Computed values

vdW-DF3-opt2 run on Ga₂TeSe, neutral Te vacancy in a sheet, 32-atom cell finished: conduction band minimum below the vacuum level = 4.4 eV
HSE06 hybrid DFT run on beta-Ga2Se3 (Cc), Ca substituting for Ga (site 2 of 2), 1 in 20 finished: calculated widest band gap in the vicinity of the Fermi level = 1.153 eV, calculated energy of the lowest unoccupied state relative to the highest occupied state = 1.153 eV, total magnetic moment per cell = 1 Bohr magnetons, largest single-site spin moment (m_max) = 0.302 Bohr magnetons; vs expt.: undoped Ga2Se3 (β, Cc): band gap 1.98 eV (300 K, electrical)